[DFT (PBEsol)] wurtzite AlN (space group P63mc), +1.6% uniaxial strain along [11-20]: calculated band gap = 4.0 eV; vs measured: unstrained AlN (wurtzite, P63mc): band gap = 6.2 eV (298 K)
[DFT (PBEsol)] ScYTa2O8 (scandium yttrium tantalum oxide) (space group C2): calculated band gap = 3.7 eV
[DFT (PBE)] BaAg2S2 (space group P-3m1): calculated band gap = 0.9 eV
[DFT (PBEsol)] PtSe2 (platinum selenide), isolated sheet: calculated band gap = 1.4 eV
[GW (G0W0 from PBE)] K4Cl3Br (space group Pmmm), under biaxial strain of -1.2% in the (010) plane: calculated band gap = 7.4 eV
[PBE0] ScGe2SbS5 (space group P3m1): calculated band gap = 1.8 eV
[DFT (PBEsol)] CdTi4P4S (space group I4/mmm), pressure: 16 GPa: calculated band gap = 0.0 eV
[PBE0@PBE] TaNbO5 (tantalum niobium oxide) (space group P2/m), under biaxial strain of -1.5% in the (100) plane: calculated band gap = 5.3 eV